amorphous SiO2 with 4.1 OH/nm², reaction O-H* + O-AlCl2* → (O)2AlCl* + HCl (later ligand exchange; following O-H* + AlCl3 → O-AlCl2* + HCl; the grafted Al is bonded to one O and one OH of the surface), 1.45 nm² surface cell
functional: RPBE//r²SCAN+rVV10
remark: r2SCAN+rVV10 missed its lab check on barriers; one patch of a glass that a learned potential made
Ea: 1.24 eV